Calculated properties

| Compound | Space group | Case | Theory | Remark | Result |
|---|---|---|---|---|---|
| Co2WSi2 | I4/mmm | Ti substituting for W, 1 in 5 | HSE06 | doubtful: the average over energy may be far from the value at the Fermi level itself, and can even change the other way | density of states N(E) averaged over approximately EF ± 0.4 eV 0.261 states/eV per atom |
| Ga2Mo2C | P63/mmc | - | GGA-PBEsol | - | density of states N(E) averaged over approximately EF ± 0.4 eV 0.417 states/eV per atom |
| BiIn4Ag | Pm | Pb substituting for In (site 3 of 4), Pb doping level: 25% | LDA | - | density of states N(E) averaged over approximately EF ± 0.4 eV 0.442 states/eV per atom |
| Sn3GaZr5 | P63/mcm | - | GGA-PBEsol | - | density of states N(E) averaged over approximately EF ± 0.4 eV 0.623 states/eV per atom |
| CrTiC | R3m | neutral Cr self-interstitial, 36-site supercell | r²SCAN+rVV10 | - | density of states N(E) averaged over approximately EF ± 0.4 eV 0.761 states/eV per atom |
| CuNi4Ta | F-43m | Fe substituting for Ni, site fraction 1/16 | r²SCAN | - | density of states N(E) averaged over approximately EF ± 0.4 eV 0.680 states/eV per atom; spin polarization ratio near the Fermi energy -9.25 %; net magnetic moment of the simulation cell (spin only) 4.063 Bohr magnetons; maximum local spin moment 2.739 Bohr magnetons |
| pyrite-type PdS2 | Pa-3 | - | r²SCAN | - | density of states N(E) averaged over approximately EF ± 0.4 eV 0.572 states/eV per atom |
| Ti5ZrHf2N8 | R3m | Cr substituting for Ti (site 4 of 5), Cr doping level: 20% | r²SCAN | - | density of states N(E) averaged over approximately EF ± 0.4 eV 0.340 states/eV per atom; spin polarization ratio near the Fermi energy -8.93 %; net magnetic moment of the simulation cell (spin only) 1.804 Bohr magnetons; maximum local spin moment 2.389 Bohr magnetons |
| Co3AlSi5 | P-1 | - | HSE06 | - | density of states N(E) averaged over approximately EF ± 0.4 eV 0.337 states/eV per atom |
| Sn9La2Mg | P4/mmm | - | LDA | - | density of states N(E) averaged over approximately EF ± 0.4 eV 0.523 states/eV per atom |
| Ir4ZrMg3 | P4/mmm | Ru substituting for Ir, site fraction 1/16 | r²SCAN+SOC | - | density of states N(E) averaged over approximately EF ± 0.4 eV 0.469 states/eV per atom |
| Al4SnInNi8Y2 | C2/m | - | r²SCAN | - | density of states N(E) averaged over approximately EF ± 0.4 eV 0.613 states/eV per atom; GH 42.47 GPa; Young's modulus E in the Hill approximation 110.2 GPa; highest zone-center phonon frequency of the computed cell 363.9 1/cm; ΔH_mix relative to YNi4SnAl2 (R-3m) and YNi4InAl2 (R-3m) 0.425 meV per atom; Poisson's ratio (Hill) 0.298 |
| CdAlNi12Mn2 | I4/mmm | - | MGGAC | - | density of states N(E) averaged over approximately EF ± 0.4 eV 0.614 states/eV per atom; spin polarization ratio near the Fermi energy -40.79 %; maximum local spin moment 3.690 Bohr magnetons |
| L12 Ir3Ti | - | - | LDA | - | density of states N(E) averaged over approximately EF ± 0.4 eV 0.722 states/eV per atom |
| Ni4CaSr7 | P1 | - | r²SCAN | - | density of states N(E) averaged over approximately EF ± 0.4 eV 0.891 states/eV per atom; ΔH_mix relative to Ca2Ni (C2/m) and Sr2Ni (C2/m) 4.173 meV per atom |
| MgSc2Pd3 | P4/mmm | neutral Pd vacancy (next to 4 Mg, 6 Pd and 4 Sc), 24-atom cell | r²SCAN | - | density of states N(E) averaged over approximately EF ± 0.4 eV 0.530 states/eV per atom |
| Ca4Sr4Ba5 | P-1 | neutral Ca vacancy defect (site 1 of 2), 26-site supercell | r²SCAN | - | density of states N(E) averaged over approximately EF ± 0.4 eV 1.400 states/eV per atom |
| InCuAg4 | P3m1 | neutral In vacancy defect, 24-site supercell | HSE06 | - | density of states N(E) averaged over approximately EF ± 0.4 eV 0.263 states/eV per atom |
| Y6FeIn2 | P-62m | neutral Y vacancy (14-fold site), 27-atom cell | HISS | - | density of states N(E) averaged over approximately EF ± 0.4 eV 0.563 states/eV per atom; spin polarization ratio near the Fermi energy 10.59 %; net magnetic moment of the simulation cell (spin only) 5.699 Bohr magnetons; maximum local spin moment 2.794 Bohr magnetons |
| Hf2Se3 | Cc | P substituting for Se (site 3 of 6), 1 in 24 | optB88-vdW | - | density of states N(E) averaged over approximately EF ± 0.4 eV 0.456 states/eV per atom |
| Ca3Pd2In3Ge | P31m | neutral In vacancy, 27-atom cell | LDA | - | density of states N(E) averaged over approximately EF ± 0.4 eV 0.444 states/eV per atom |
| Bi4Ba10O3 | I4/mmm | In substituting for Bi (9-fold site), site fraction 1/8 | HSE06 | - | density of states N(E) averaged over approximately EF ± 0.4 eV 0.320 states/eV per atom |
| Sn7Ir5 | I4mm | Pt substituting for Ir (9-fold site), site fraction 1/15 | sX-LDA | - | density of states N(E) averaged over approximately EF ± 0.4 eV 0.305 states/eV per atom |
| BaCa7Pb16 | Pm | - | GGA-PBEsol | - | density of states N(E) averaged over approximately EF ± 0.4 eV 0.482 states/eV per atom |
| Ta2PtS2Se4 | - | P substituting for Se (3-fold site) in a sheet, P doping level: 12.5% | GGA-PBEsol | - | density of states N(E) averaged over approximately EF ± 0.4 eV 0.254 states/eV per atom |
| CuY2Mg3 | R-3m | neutral antisite Mg on the Cu sublattice, 24-site supercell | r²SCAN | - | density of states N(E) averaged over approximately EF ± 0.4 eV 0.847 states/eV per atom |
| GaPd2La5 | Fmmm | neutral Ga self-interstitial, 32-site supercell | GGA-PBEsol | - | density of states N(E) averaged over approximately EF ± 0.4 eV 1.028 states/eV per atom |
| AuZr4Ge | P4/mcc | - | r²SCAN | - | density of states N(E) averaged over approximately EF ± 0.4 eV 0.886 states/eV per atom |
| Pd3Te8 | R-3 | neutral Pd vacancy defect, 33-site supercell | GGA-PBEsol | - | density of states N(E) averaged over approximately EF ± 0.4 eV 0.508 states/eV per atom |
| Co4WTi | P-6m2 | Sc substituting for Ti, site fraction 1/6 | GGA-PBEsol | - | density of states N(E) averaged over approximately EF ± 0.4 eV 1.425 states/eV per atom; spin polarization ratio near the Fermi energy -4.42 %; net magnetic moment of the simulation cell (spin only) 9.642 Bohr magnetons; maximum local spin moment 0.654 Bohr magnetons |
| Sn7HfB4N4 | Cm | - | MS0 | - | density of states N(E) averaged over approximately EF ± 0.4 eV 0.256 states/eV per atom |
| Ta3WS7Se | Cm | Sb substituting for S (site 2 of 7), 1 in 21 | r²SCAN+D3(BJ) | - | density of states N(E) averaged over approximately EF ± 0.4 eV 0.483 states/eV per atom |